clean Mo(110), C atom (bonded to 3 H and C; C-C 1.52 Å) of intact adsorbed ZnEt2, θ = 0.89 nm⁻² / RPBE ΔSCF on r²SCAN+rVV10 geometries (remark: its lab check passed, but had no case like this; at best metastable, as a reacted form is lower) / core-level C 1s binding energy (from the Fermi level, calibrated to one measured line): 284.50 eV
gaseous 2,4-dimethyl-1,3-pentadiene (Hdmpd), C atom (bonded to 3 H and C; the higher in binding energy of 2 such), free molecule / r²SCAN ΔSCF on r²SCAN+rVV10 geometries / core-level C 1s binding energy (from the vacuum level, calibrated to one measured line): 290.47 eV / core-level C 1s binding-energy shift (relative to C bonded to 4 H in gaseous CH4): -0.37 eV / initial-state part of the C 1s shift (relative to C bonded to 4 H in gaseous CH4): 0.35 eV / final-state (screening) part of the C 1s shift (relative to C bonded to 4 H in gaseous CH4): -0.72 eV
clean Ru(0001), C atom (in C8H10O2Ru; bonded to 2 H, C and Ru; one of 2 alike) of the adsorbed product of the step Ru(dmbd)(CO)3 → Ru(dmbd)(CO)2* + CO* (dmbd = 2,3-dimethylbutadiene), θ = 0.99 nm⁻² / PBEsol ΔSCF on r²SCAN+rVV10 geometries (remark: its lab check passed, but had no case like this; the product may have lower forms; a charge-transfer final state, so the main line may lie higher) / core-level C 1s binding energy (from the Fermi level, calibrated to one measured line): 283.71 eV
clean α-Al<sub>2</sub>O<sub>3</sub>(0001), C atom (bonded to 3 H and Si; C-Si 1.88 Å) of intact adsorbed SiMe2(NMe2)2, θ = 0.73 nm⁻² / r²SCAN ΔSCF on r²SCAN+rVV10 geometries (remark: its lab check passed, but had no case like this; at best metastable, as a reacted form is lower) / core-level C 1s binding energy (from the vacuum level of the adsorbate-free surface, calibrated to one measured line): 290.37 eV
adsorbate-free Si(100) with buckled Si-Si dimers in a p(2×2) arrangement, C atom (in C9H17HfN2; bonded to H, 2 C and Hf; one of 5 alike) of the adsorbed product of the step HfCp(NMe2)3 → Hf(C5H5)(NMe2)2* + NMe2*, θ = 0.85 nm⁻² / r²SCAN ΔSCF on r²SCAN+rVV10 geometries (remark: its lab check passed, but had no case like this; the product may have lower forms) / core-level C 1s binding energy (from the vacuum level of the adsorbate-free surface, calibrated to one measured line): 290.13 eV
(-111)-oriented monoclinic HfO<sub>2</sub> after surface hydroxylation (2.3 × 10¹⁴ terminal and 2.3 × 10¹⁴ bridging OH groups/cm²), C atom (bonded to 2 H, C and Ru, and to Hf of the surface) of intact adsorbed (2,4-dimethylpentadienyl)(ethylcyclopentadienyl)ruthenium, θ = 0.76 nm⁻² / HSE06 ΔSCF on r²SCAN+rVV10 geometries (remark: its lab check passed, but had no case like this) / core-level C 1s binding energy (from the vacuum level of the adsorbate-free surface, calibrated to one measured line): 288.94 eV
α-cristobalite SiO2(101) with 2.4 OSiMe3 and 2.4 OH per nm², C atom (in C2H6N; bonded to 3 H and N; C-N 1.47 Å; one of 2 alike) of reacted Sn(NMe2)4 (split into C4H12N2Sn (with no bond to the surface), C2H6N (on Si) and C3H9N (with CH3 from the slab, with no bond to the surface)), coverage 0.61 per nm² / HSE06 ΔSCF on r²SCAN+rVV10 geometries (remark: its lab check passed, but had no case like this; one of several forms of this termination; other products may be lower) / core-level C 1s binding energy (from the vacuum level of the adsorbate-free surface, calibrated to one measured line): 289.65 eV
clean anatase TiO<sub>2</sub>(101), C atom (bonded to H and 2 O) of intact adsorbed HCOOH, θ = 0.86 nm⁻² / HSE06 ΔSCF on r²SCAN+rVV10 geometries (remark: less sure, as electrons probably drifted into a level that the hole pulls down) / core-level C 1s binding energy (from the vacuum level of the adsorbate-free surface, calibrated to one measured line): 295.30 eV
bare RuAl(110), C atom (bonded to H, 2 C and Co; one of 5 alike) of intact adsorbed CoCp(CO)2, coverage 1.00 per nm² / r²SCAN ΔSCF on r²SCAN+rVV10 geometries (remark: its lab check passed, but had no case like this) / core-level C 1s binding energy (from the Fermi level, calibrated to one measured line): 284.47 eV
clean Co(0001), C atom (in C6H5S; bonded to H and 2 C) of reacted PhSH (split into C6H5S (on Co) and H (on Co)), θ = 1.19 nm⁻² / r²SCAN ΔSCF on r²SCAN+rVV10 geometries (remark: its lab check passed, but had no case like this; other products may be lower) / core-level C 1s binding energy (from the Fermi level, calibrated to one measured line): 284.66 eV
clean Cu(111), C atom (bonded to H, 2 C and Mg; one of 4 alike) of intact adsorbed MgCp2, θ = 1.14 nm⁻² / RPBE ΔSCF on r²SCAN+rVV10 geometries (remark: its lab check passed, but had no case like this; partly dissociated, with a bond stretched by over 18%; at best metastable, as a reacted form is lower) / core-level C 1s binding energy (from the Fermi level, calibrated to one measured line): 284.06 eV
hydrogen-passivated Si<sub>0.5</sub>Ge<sub>0.5</sub>(100)-2×1 surface (one H on each dimer atom), C atom (in C2H5; bonded to 2 H and C, and to Si of the surface) of reacted C2H4 (turned into C2H5 (with H from the slab, on Si)), θ = 0.82 nm⁻² / HSE06 ΔSCF on r²SCAN+rVV10 geometries (remark: one random arrangement of the alloy; other products may be lower) / core-level C 1s binding energy (from the vacuum level of the adsorbate-free surface, calibrated to one measured line): 288.79 eV
clean β-Si<sub>3</sub>N<sub>4</sub>(10-10) surface, C atom (in CH3Al; bonded to 3 H and Al) of reacted AlMe2Cl (split into CH3Al (on N), CH3 (on Si) and Cl (on Si)), θ = 0.76 nm⁻² / HSE06 ΔSCF on r²SCAN+rVV10 geometries (remark: its lab check passed, but had no case like this; other products may be lower) / core-level C 1s binding energy (from the vacuum level of the adsorbate-free surface, calibrated to one measured line): 289.62 eV
bare Ir(111), C atom (bonded to 2 H and 2 C; C-C 1.51 to 1.52 Å) of intact adsorbed BuSH, coverage 0.98 per nm² / PBEsol ΔSCF on r²SCAN+rVV10 geometries (remark: its lab check passed, but had no case like this) / core-level C 1s binding energy (from the Fermi level, calibrated to one measured line): 284.28 eV
gaseous hexane, C atom (bonded to 2 H and 2 C; the lower in binding energy of 2 such; one of 2 alike), isolated molecule / RPBE ΔSCF on r²SCAN+rVV10 geometries / core-level C 1s binding energy (from the vacuum level, calibrated to one measured line): 290.22 eV / core-level C 1s binding-energy shift (relative to C bonded to 4 H in gaseous CH4): -0.62 eV
clean Rh(111), C atom (in C5H5Mg; bonded to H, 2 C and Mg; one of 5 alike) of reacted MgCp2 (split into C5H5Mg (on Rh) and C5H5 (on Rh)), θ = 1.01 nm⁻² / RPBE ΔSCF on r²SCAN+rVV10 geometries (remark: its lab check passed, but had no case like this; other products may be lower; a charge-transfer final state, so the main line may lie higher) / core-level C 1s binding energy (from the Fermi level, calibrated to one measured line): 284.16 eV